With WC, we obtain for the (001) surface of Ta6Mo5Co (Immm) (6.7 Å film) a computed band gap of 0.00 eV. With r2SCAN meta-GGA, we obtain for the (100) surface of CoAg3Cu2 (C2/m) (4.1 Å film) a computed band gap of 0.00 eV. With HSE06 hybrid DFT, we obtain for a (10-10) film of Ag2CrO2 (about 10 Å thick, with Na for the outermost Ag) a computed band gap of 0.00 eV. Calculations on CuGe₂IrLa (I4̄m2) with HSE06 hybrid DFT yield a computed band gap of 0.00 eV.